| crystal | symmetry | theory | calculated energy gap [eV] |
|---|---|---|---|
| Zr2InCSb | R3m | r2SCAN | 0.00 |
| CaCu2O2 | I4_1/amd | HSE06 | 2.75 |
| ordered ZnSe0.2S0.8 | I-4 | HSE06 | 3.21 |
| Au2Ca2O7 | Imma | HSE06 | 1.45 |
| KSH (potassium sulfhydrate) | P2_1/m | HSEsol | 4.36 |
| Sr7Ta2O12 | P2/c | r²SCANh | 5.24 |
| Co2Zn | P2_1/m | r2SCAN | 0.00 |
| Cu3La3Sb4 | I-43d | HSE06 with spin-orbit coupling | 0.40 |